{"formula": "trigonal RhTeBr", "sg": "P3m1", "xc": "HSE06+D3(BJ)", "calculated band gap [eV]": 1.40}